Simulation summary

bare α-Al2O3(0001), C atom (in C3H9Si; bonded to 3 H and Si; C-Si 1.85 Å; one of 2 alike) of the adsorbed product of the step SiMe3Cl → SiMe3* + Cl*, coverage 0.73 per nm²
functional: HSE06 ΔSCF on r²SCAN+rVV10 geometries
remark: not checked against measurements; the product may have lower forms
C 1s binding energy shift relative to C bonded to 3 H and one Si in gas-phase SiMe3Cl: -1.81 eV

an isolated pair of neutral Sn and Xe atoms, lowest electronic state found, relative to the separate atoms
functional: scalar-relativistic MP2
remark: not checked against measurements
interatomic potential at 1.4 Å: 66.59 eV
interatomic potential at 1.5 Å: 46.97 eV
interatomic potential at 1.6 Å: 33.28 eV
interatomic potential at 1.8 Å: 16.71 eV
interatomic potential at 2 Å: 8.299 eV
interatomic potential at 2.2 Å: 4.029 eV

CF2 on clean TiN(100), not dissociated, surface concentration 0.86E14 cm-2
functional: RPA@PBEsol//r²SCAN+rVV10
remark: not checked against measurements
E_ads (negative for stable adsorption): -1.87 eV

asymmetric 83° (-7 -3 2)/(1 -3 2) GB in θ-phase CuAl2
functional: r²SCAN
interfacial excess volume per unit area: 0.09 angstrom
nearest-neighbor Al-Al distance (shortest): 2.60 angstrom
closest Al-Cu approach: 2.38 angstrom
nearest-neighbor Cu-Cu distance (shortest): 2.38 angstrom

alpha-quartz SiO2 (space group P3221), vacancy–H complex (V_Si–H_i), charge -1, C1 symmetry, local vibrational mode: the 2nd highest of 3, in a phonon gap
functional: RPBE at r²SCAN's lattice
remark: its lab check passed, but had no case like this; may depend on the cell's size and k-points
ω_harm: 989 cm⁻¹

bare Ru(0001), reaction Hf(NMe2)4 → C8H23HfN4* + H* (by C-H scission; Hf(NMe2)4 = tetrakis(dimethylamido)hafnium) at a full inhibitor layer of (dimethylamino)trimethylsilane (bound by SiMe3(NMe2) → SiC5H14N* + ½ H2; 1.9 per nm²), 1.57 nm² cell
functional: r²SCAN+rVV10
remark: the inhibitors move aside, over an unknown barrier
Bader charge of the reacting Ru atom at the transition state: 0.02 e
Bader charge of the reacting C atom at the transition state: 0.34 e
Bader charge of the reacting H atom at the transition state: -0.14 e

HfSi2 (space group Cmcm), substitutional O (O_Hf) in the off-centre configuration
functional: r²SCAN
remark: not checked against measurements
relative formation energy of O (most stable site = 0) under extreme Hf-rich conditions, at which a native defect forms at no energy cost: 2.25 eV
relative formation energy of O (most stable site = 0) under extreme Si-rich conditions, at which a native defect forms at no energy cost: 0.00 eV
defect formation energy relative to the lowest-energy O site, with chemical potentials halfway between their extremes: 0.87 eV

cleavage of the Sn-O bond in Sn(OH)3-OSi(OH)3 (a model cluster for Sn silicate) by aqueous H3PO4, 3 additional explicit water molecules, 1 M etchant, pathway in which the metal first binds the incoming group
functional: LC-ωPBE-D3(BJ)/SMD//B3LYP-D4
remark: this method missed its lab check; includes the metal's uptake of water; the metal may hold too few waters; forms with a further bridge, which can be much lower, were left out
ΔGRC relative to isolated reactants (T = 25 °C): -25.7 kJ mol⁻¹
Gibbs free energy of the first transition state (Sn-O bond formation) relative to the separated reactants at 25 °C: -7.1 kJ mol⁻¹
free energy of intermediate 1 (bond not yet cleaved, new ligand other than water bound to the metal) at 25 °C with respect to the separated reactants: -70.6 kJ mol⁻¹
ΔG‡ of TS2 (2 H transfers) measured from the separated reactants at 25 °C: -42.8 kJ mol⁻¹
Gibbs free energy of the second intermediate (bond intact, new non-water ligand on the metal) relative to the separated reactants at 25 °C: -44.8 kJ mol⁻¹
ΔG of the product complex vs. separated reactants (25 °C): -51.2 kJ mol⁻¹

gaseous butanethiol (BuSH), C atom (bonded to 2 H and 2 C; the lower in binding energy of 2 such), isolated molecule
functional: r²SCAN ΔSCF on r²SCAN+rVV10 geometries
C 1s core ionization energy (vacuum-level reference, calibrated using one measured peak): 290.65 eV
EB(C 1s) − EB(C 1s of C bonded to 4 H in gas-phase CH4): -0.20 eV
ΔBE_initial(C 1s) vs. C bonded to 4 H in CH4(g): 0.69 eV
C 1s core-level shift minus its initial-state part, relative to C bonded to 4 H in gas-phase CH4: -0.89 eV

gaseous Ti(NEt2), name: (diethylamido)titanium
functional: ωB97M-V//ωB97X-D3(BJ)
remark: a ground state's spin is unsure
energy of the relaxed anion relative to the anion at the neutral geometry: -0.16 eV

pristine Mo(110), reaction MoO2Cl2 → MoO2Cl* + Cl* at a full inhibitor layer of chlorotrimethylsilane (bound by SiMe3Cl → SiC3H9* + Cl*; 2.0 per nm²), cell footprint 1.54 nm², gas pressure set to 10 Pa
functional: transition-state theory on optB88-vdW//r²SCAN+rVV10
remark: not checked against measurements; an unconfirmed saddle; the inhibitors move aside, over an unknown barrier; the product can fall back, so it assumes a further step that takes 1 s; with estimated vibrations
common logarithm of the net per-site reaction rate in s⁻¹ at 250 °C, competition from other reactions ignored: 2.8
common logarithm of the net per-site reaction rate in s⁻¹ at 400 °C, competition from other reactions ignored: 2.2
common logarithm of the net per-site reaction rate in s⁻¹ at 550 °C, competition from other reactions ignored: 1.8

amorphous InGaZnO4 quenched at 3 K/ps, In atom (bonded to 4 O at 2.06 to 2.13 Å), non-defective cell, melt-quench realization 1
functional: HSE06 on r²SCAN geometries
remark: such values missed their lab check, which had only other elements; a learned potential made the glass; the sign means little, as η is near 1
¹¹⁵In NQCC (C_Q): -205 MHz